First-principles data

r²SCAN predicts that monoclinic Cd6Te5Se in Cm, #8 (+2.25% isotropic strain within the (010) plane) has a strain energy of 6.870 meV atom⁻¹ and a mean in-plane stress (negative in compression) of 1.441 GPa. TM predicts that tetragonal Mg2ZnN2 in I4/mmm, #139 (+2% uniaxial deformation along [100]) has a strain energy of 3.276 meV atom⁻¹ and a uniaxial stress σ (positive in tension) of 4.623 GPa. PET-OMat-S (machine-learned potential) predicts that orthorhombic cuprous chromite (CuCrO2) in Cmcm, #63 (-1.5% uniaxial deformation along [100]) (remark: doubtful) has a strain energy of 1.460 meV atom⁻¹ and a uniaxial stress σ (positive in tension) of -2.863 GPa. DFT-LDA gives delafossite copper aluminum oxide in R-3m, #166 (+3% biaxial strain in (10-10), no Poisson relaxation) a strain energy of 28.69 meV atom⁻¹ and a mean in-plane stress (negative in compression) of 14.82 GPa. r²SCAN gives LiH in R3m (-4.5% biaxial strain in the (0001) plane, other dimensions held) a strain energy of 12.81 meV atom⁻¹ and a mean in-plane stress (negative in compression) of -6.082 GPa. PET-OMat-S+D3(BJ) (machine-learned potential) gives epsilon-indium monoselenide in P-6m2, #187 (-1.2% isotropic strain within the (0001) plane) a strain energy of 1.988 meV atom⁻¹ and a mean in-plane stress (negative in compression) of -0.925 GPa. PET-MAD-S 1.6+D3(BJ) (machine-learned potential) gives InN in F-43m (-2.4% uniaxial strain along [111]) a strain energy of 5.923 meV atom⁻¹ and a uniaxial stress σ (positive in tension) of -4.958 GPa. r2SCAN+rVV10 predicts that trigonal WMo3S6Te2 in P3m1, #156 (+1.2% isotropic strain within the (0001) plane) has a strain energy of 4.381 meV atom⁻¹ and a mean in-plane stress (negative in compression) of 2.893 GPa. PET-OMat-S (machine-learned potential) predicts that tetragonal TaNi6Sn in P4/mmm, #123 (+2% isotropic strain within the (110) plane) has a strain energy of 10.21 meV atom⁻¹ and a mean in-plane stress (negative in compression) of 6.257 GPa. rVV10 predicts that solid hydrogen peroxide (HO) in P41212 (+2.4% biaxial strain in the (110) plane, other dimensions held) has a strain energy of 1.504 meV atom⁻¹ and a mean in-plane stress (negative in compression) of 1.204 GPa. GGA-PBEsol gives orthorhombic ordered AlAs0.6Sb0.4 in Imm2, #44 (+1% isotropic strain within the (001) plane) a strain energy of 1.418 meV atom⁻¹ and a mean in-plane stress (negative in compression) of 0.912 GPa. PET-OMat-S (machine-learned potential) predicts that monoclinic Cs2Al2P2S in C2/m, #12 (+2% biaxial strain in (001), no Poisson relaxation) has a strain energy of 5.344 meV atom⁻¹ and a mean in-plane stress (negative in compression) of 1.452 GPa.